First-principles data

Sr3YPt8 (#8), Vac_Pt^0 (site 4 of 4), 36-atom cell, from the pure elements by r²SCAN => energy of formation 2.14 eV
YCd2SbO6 (#146), Vac_Cd^0 (site 2 of 2), 40-atom cell, from the pure elements by GGA-PBEsol => energy of formation 4.97 eV
Sc4ZrAg3 (#123), Vac_Zr^0, 32-atom cell, from the pure elements by GGA-PBEsol => energy of formation 2.55 eV
HfTa5N6 (#164), Vac_Hf^0, 48-atom cell, from the pure elements by GGA-PBEsol => energy of formation 2.65 eV
BaLaNO (Pmc21), neutral N vacancy, 32-atom cell, from the pure elements by SevenNet-l3i5 (machine-learned potential) (remark: doubtful: it relaxed to a cell whose proportions differ from the given one's by over 8%) => energy of formation 1.97 eV
TiNbZn4 (#216), Ti_Nb^0, 24-atom cell, from the pure elements by LDA (remark: doubtful: it includes the strain energy of another functional's geometry) => energy of formation -0.21 eV
MnPd5 (#38), Vac_Pd^0 (site 3 of 3), 36-atom cell, Pd-rich by SCAN+rVV10 (remark: doubtful: it includes the strain energy of another functional's geometry) => energy of formation 1.45 eV
SnGeSSe3 (C2/m), neutral Se-on-Sn antisite, 24-atom cell, from the pure elements by optB86b-vdW (remark: doubtful: it includes the strain energy of another functional's geometry) => energy of formation 1.72 eV
RhPtNiAl3 (#99), Al_Pt^0, 24-atom cell, from the pure elements by LDA (remark: doubtful: it includes the strain energy of another functional's geometry) => energy of formation 1.93 eV
Ti6PdAu (#200), Vac_Ti^0, 32-atom cell, from the pure elements by r²SCAN => energy of formation 2.43 eV
AuCu7 (Fm-3m), neutral Au vacancy, 32-atom cell, Cu-rich by PET-MAD-S 1.6 (machine-learned potential) => energy of formation 1.49 eV
Ga3P2As (#156), As_Ga^0 (site 4 of 6), 48-atom cell, from the pure elements by r²SCAN => energy of formation 2.54 eV
Fe6AlGe (P-6m2), neutral Al-on-Fe antisite (site 2 of 2), 24-atom cell, from the pure elements by r2SCAN+rVV10 => energy of formation -0.01 eV
TlMnAlF6 (#149), H_i^0, 27-atom cell, from the pure elements by LDA (remark: doubtful: it includes the strain energy of another functional's geometry) => energy of formation 1.26 eV
TaNb2MoCo12 (#107), Mo_Nb^0 (site 1 of 2), 32-atom cell, from the pure elements by GGA-PBEsol => energy of formation 0.61 eV
SbS (#164), Vac_Sb^0 (site 1 of 3), 36-atom cell, Sb-rich by PET-OMat-S+D3(BJ) (machine-learned potential) => energy of formation 0.90 eV
ScZnCrO4 (Imma), neutral Zn vacancy, 28-atom cell, from the pure elements by optB88-vdW (remark: doubtful: it includes the strain energy of another functional's geometry) => energy of formation 3.46 eV
La8SiBi5 (#82), Si_i^0, 28-atom cell, from the pure elements by GGA-PBEsol => energy of formation -0.06 eV
La6SnBi (#123), Vac_La^0 (next to 4 Bi and 8 La), 32-atom cell, from the pure elements by r2SCAN+SOC (remark: doubtful: it includes the strain energy of another functional's geometry) => energy of formation 0.78 eV
MgZn2O3 (#119), Vac_O^0 (next to 2 Mg and 2 Zn), 30-atom cell, from the pure elements by GGA-PBEsol => energy of formation 4.78 eV
Ta2NbAl9 (I4/mmm), neutral Al-on-Nb antisite, 48-atom cell, from the pure elements by r²SCAN => energy of formation 3.52 eV
In5AlN5As (#1), Vac_In^0 (site 3 of 5), 24-atom cell, from the pure elements by LDA (remark: doubtful: it includes the strain energy of another functional's geometry) => energy of formation 4.93 eV
La2Ru2Al (#71), La_Al^0, 35-atom cell, from the pure elements by r2SCAN+rVV10 => energy of formation 0.99 eV
Cs2PdH2 (Pnnm), neutral H vacancy, 30-atom cell, from the pure elements by r²SCAN => energy of formation 1.38 eV
LiGeBiTe3 (#156), Te_Bi^0, 24-atom cell, from the pure elements by HSE (remark: doubtful: it includes the strain energy of another functional's geometry) => energy of formation 1.81 eV
MgPb2S2Se (P3m1), neutral S vacancy (next to 6 Pb), 24-atom cell, from the pure elements by MACE-MPA-0 (machine-learned potential) => energy of formation 2.05 eV
Sr2Ir2InSi (P4mm), neutral Ir-on-In antisite, 24-atom cell, from the pure elements by r²SCAN => energy of formation 1.26 eV
Hg3ZnS2Se2 (#25), Vac_Zn^0, 32-atom cell, from the pure elements by r2SCAN+SOC (remark: doubtful: it includes the strain energy of another functional's geometry) => energy of formation 3.24 eV
MgIrZn (#12), Zn_Mg^0, 36-atom cell, from the pure elements by PET-OMAD-S (machine-learned potential) => energy of formation 0.81 eV
NaBeP (P63/mmc), neutral P-on-Be antisite, 54-atom cell, from the pure elements by HSE (remark: doubtful: it includes the strain energy of another functional's geometry) => energy of formation 2.54 eV
MgLa2Sn9 (#123), Mg_Sn^0 (site 2 of 4), 24-atom cell, from the pure elements by optB86b-vdW (remark: doubtful: it includes the strain energy of another functional's geometry) => energy of formation 0.33 eV
Zr2TiSn2Se10 (#156), Ti_Zr^0 (site 2 of 2), 45-atom cell, from the pure elements by BEEF-vdW (remark: doubtful: it includes the strain energy of another functional's geometry) => energy of formation 0.80 eV